Simulation summary

r2SCAN meta-GGA gives the (5 1 1) surface of GaTa4Te4Se4 in F-43m a surface energy σ of 0.40 J/m2.
r2SCAN meta-GGA gives the (0 0 1) surface of La3YSc4O12 in Pm a surface energy σ of 1.28 J/m2.
r2SCAN meta-GGA predicts that the (1 1 -1) surface of La2W3O12 in C2/c has a surface energy σ of 0.53 J/m2.
r2SCAN meta-GGA predicts that the (1 0 0) surface of TiFe14Al in Cmmm has a surface energy σ of 2.37 J/m2.
r2SCAN+rVV10 predicts that the (3 2 0) surface of orthorhombic BeSiN2 in Pna2_1 (remark: may be polar) has a surface energy σ of 3.05 J/m2.
r2SCAN meta-GGA gives the (0 0 1) surface of CaB2C6 in Cmmm a surface energy σ of 0.95 J/m2.
r2SCAN meta-GGA predicts that the (110) surface of Ta5W11 in Pm has a surface energy σ of 3.28 J/m2.
r2SCAN meta-GGA gives the (1 1 0) surface of pyrochlore Dy2Sn2O7 a surface energy σ of 2.17 J/m2.
r2SCAN meta-GGA gives the (0 1 0) surface of Li4Ca3Ge2N6 in C2/m a surface energy σ of 0.98 J/m2.
r2SCAN meta-GGA gives the (111) surface of ScHfRuRh in F-43m a surface energy σ of 2.32 J/m2.
r2SCAN meta-GGA gives the (1 0 2) surface of Th3OsPt2 in Pnma a surface energy σ of 1.14 J/m2.
r2SCAN meta-GGA predicts that the (02-21) surface of SrRh12B6 in R-3m has a surface energy σ of 1.99 J/m2.
r2SCAN meta-GGA predicts that the (2 1 1) surface of Al2SiS in I-42d has a surface energy σ of 0.89 J/m2.
r2SCAN meta-GGA gives the (01-15) surface of Ta3MnFe8 in R3m a surface energy σ of 2.92 J/m2.
r2SCAN meta-GGA predicts that the (11-22) surface of Mg2HgF6 in P-31m has a surface energy σ of 0.62 J/m2.
r2SCAN meta-GGA gives the (1 0 1) surface of ordered Mg0.25Hg0.25Cd0.5Se in I-42m a surface energy σ of 0.48 J/m2.
r2SCAN meta-GGA gives the (1 0 0) surface of LiGd2RuO6 in P2_1/c a surface energy σ of 1.20 J/m2.
r2SCAN meta-GGA predicts that the (1 1 0) surface of L12 VPt3 has a surface energy σ of 2.32 J/m2.
r2SCAN+rVV10 predicts that the (0 0 1) surface of Ag3SnTe3 in P2_1/c (remark: perhaps lowered by a distortion) has a surface energy σ of 0.28 J/m2.
r2SCAN meta-GGA predicts that the (1 2 3) surface of Y3Au4Ga7 in Immm has a surface energy σ of 0.93 J/m2.
r2SCAN+rVV10 gives the (2 1 1) surface of ordered HgSn0.5Ge0.5As2 in I-4 a surface energy σ of 0.60 J/m2.
r2SCAN meta-GGA predicts that the (0 1 0) surface of Cu2ZnGeTeS3 in P1 has a surface energy σ of 0.43 J/m2.
DFT (PBEsol) predicts that the (1 1 2) surface of Nb4CrSi3 in I4/mcm (without spin polarization) has a surface energy σ of 2.69 J/m2.
r2SCAN meta-GGA gives the (3 1 -1) surface of Ni3Pd4 in C2/m a surface energy σ of 1.55 J/m2.